Compound & Symmetry & Functional & Result \\
\hline
Bi₂FePdO₆ & Pm & r2SCAN+U+rVV10 & computed VBM–CBM gap 0.90 eV \\
Ag2CrSi & P4mm & DFT-r2SCAN & largest atomic magnetic moment 3.15 Bohr magnetons; Js 0.02 T; absolute value of the spin polarization at EF 11 % \\